gas-phase reaction WCl(OiPr)5 → WCl(OiPr)4 + OiPr by a collision-limit estimate on ωB97M-V//PBE0-D3(BJ) (remark: not checked against measurements) -> log10 of an upper bound on the high-pressure rate constant in s⁻¹ (200 °C) -12.7, log10 of an upper bound on the high-pressure rate constant in s⁻¹ (300 °C) -6.8, log10 of an upper bound on the high-pressure rate constant in s⁻¹ (400 °C) -2.6
the 180° domain wall on (010) in polar orthorhombic (Pca21) Hf0.5Zr0.5O2, with the tetragonal pattern kept and the polar layers in register, cations ordered in planes that alternate along c by DFT-PBEsol (remark: not checked against measurements) -> wall energy 351.4 mJ/m², barrier for the whole wall to move one step (with oxygen staying in its cation tetrahedron) 38.2 mJ/m², change in polarization across the wall (with oxygen staying in its cation tetrahedron) 108.8 μC/cm²
bare (111) face of copper, reaction Hacac → C5H7O2* + H* (by C-H scission; Hacac = acetylacetone (enol)), cell footprint 0.88 nm² by RPBE//r2SCAN+rVV10 (remark: not checked against measurements) -> reaction energy (from the separated reactants to the adsorbed products) 1.45 eV
Si(NHSiH₃)₂(NH₂)-NH₂ + HF reaction in water (Si–N bond breaking, silicon nitride cluster model), 3 additional explicit water molecules, 1 M etchant, associative mechanism by ωB97M-V/SMD//B3LYP-D4 (remark: this method missed its lab check; ωB97M-V's Si-N barriers are far below those from measured etch rates) -> Gibbs energy barrier at 25 °C (largest rise from the reactants or any minimum reached first) 19.1 kJ/mol, log10 of the Eyring rate per bond in s⁻¹ (25 °C, 1 mol/L of etchant) 9.5
2×1 reconstruction of the clean Ge(001) surface, reaction Ge2H6(g) → Ge2H5* + H* (dissociative adsorption) at neighbouring atoms of two dimers in one row (bare Ge and bare Ge), cell cross-section 2.56 nm² parallel to the surface by HSE06-D3(BJ)//r2SCAN+rVV10 (remark: r2SCAN+rVV10 missed its lab check on barriers) -> activation barrier (from the adsorbed state) 0.63 eV, transition-state energy (relative to the separated reactants) -0.16 eV, reverse barrier 1.63 eV, overall barrier (largest rise from any state to a later one) 0.63 eV
tetragonal SrTiO3 (space group I4/mcm), Cu on Ti's site, charge -2, spin 1/2, about C1 symmetry, nucleus: Cu with 6 O at 1.98 to 2.11 Å, part of the defect and with the most spin by r2SCAN on HSE06 geometries (remark: transition-metal guests' couplings missed their lab check; much of the isotropic part may be the PAW potential's error; some of the distortion may be the host's own; the orbital term is left out, and may be large) -> isotropic ⁶³Cu hyperfine coupling a -202 MHz
Fe (space group Im-3m), H trapped at a vacancy, ferromagnetic, vacancies in equilibrium, under 1 bar of H2, if no compound forms by r2SCAN on rescaled RPBE geometries (remark: not checked against measurements; this functional tends to overestimate metals' moments) -> log10 of the solubility in H atoms per host atom (100 °C) -24.5, log10 of the solubility in H atoms per host atom (400 °C) -14.6, log10 of the solubility in H atoms per host atom (800 °C) -10.0
adsorbate-free Ir (111) facet, F atom (bonded to Ir of the surface) of adsorbed atomic F, adsorbate coverage of 0.98 per nm² by r2SCAN on r2SCAN+rVV10 geometries -> Bader charge of F (ground state) -0.58 e, Bader charge of F (with the core hole, counting its charge) 0.00 e, adsorbate's gain of Bader electrons with the core hole (which overstates the charge transfer) 0.42
step in which adsorbed CH₂C(O)NC and adsorbed O react to give adsorbed CHC(O)NC and adsorbed OH on Ru(10-15) by harmonic transition-state theory on rev-vdW-DF2 (remark: this method missed its lab check on barriers) -> log10 of the forward rate constant in s⁻¹ (200 °C, per site at unit coverages) -1.7, log10 of the forward rate constant in s⁻¹ (300 °C, per site at unit coverages) 0.9, log10 of the forward rate constant in s⁻¹ (400 °C, per site at unit coverages) 2.7, log10 of the backward rate constant in s⁻¹ (300 °C, per site at unit coverages) 5.2
C-type Y₂O₃, B_{O} defect by G₀W₀@r2SCAN + r2SCAN relaxation energies (remark: an unsure finite-size correction; a charge may not be stable; the host's gap may be too narrow; not converged with the cell's size; not checked against measurements) -> transition level above valence band (+5/+4) 2.77 eV
Si (space group Fd-3m), interstitial O at the extrinsic stacking fault on (111), charge 0, relative to its lowest site in the bulk by HSE06 on r2SCAN geometries (VASP) (remark: not checked against measurements) -> site energy (1.8 Å from the fault's middle, beside 2 Si) -0.003 eV, site energy (3.1 Å from the fault's middle, beside 2 Si) -0.040 eV
amorphous phase of LaAlO₃, reaction La-O + HF → La-F + H-O of one molecule with one La-O bond, at a representative 2.59 Å La–O bond, with the attacked La coordinated by 7 O, and the leaving O by 1 Al and 3 La at 92°, 99° and 102° to that bond by r2SCAN+rVV10 (remark: a learned potential made the glass; other bonds change too; the molecule falls apart with no barrier) -> zero-point correction to the reaction energy (from the free gas and the empty glass) 0.11 eV
a single Nb adatom on one layer of pseudomorphic Nb on Ta(110) by transition-state theory on RPBE with r2SCAN+rVV10's prefactor (remark: not checked against measurements; functionals disagree on its spin; the added element's arrangement is assumed) -> rate per path of hopping in the easiest direction (25 °C) 4.1e+07 s⁻¹, rate per path of hopping in the easiest direction (100 °C) 3.6e+08 s⁻¹, rate per path of hopping in the easiest direction (250 °C) 4.2e+09 s⁻¹, rate per path of hopping in the easiest direction (400 °C) 1.7e+10 s⁻¹
Hf₂Si (space group I4/mcm, no. 140), V_{Hf} defect by DFT-r2SCAN -> relaxation volume (192-site supercell) -2.9 Å³, distance from the vacant site to the nearest Si atom 2.75 Å
the gas-phase dissociative ionization e⁻ + RhCl(NH2) → Rh(NH2) + Cl⁺ + 2 e⁻ by r2SCAN-D4//ωB97X-D3(BJ) (remark: not checked against measurements; a ground state's spin is unsure) -> thermochemical threshold energy at 0 K 16.62 eV
gas-phase reaction IrCl(PF3)2 → Ir(PF3)2 + Cl by a collision-limit estimate on PBE0-D3(BJ) (remark: not checked against measurements) -> log10 of an upper bound on the high-pressure rate constant in s⁻¹ (200 °C) -29.5, log10 of an upper bound on the high-pressure rate constant in s⁻¹ (300 °C) -21.2, log10 of an upper bound on the high-pressure rate constant in s⁻¹ (400 °C) -15.4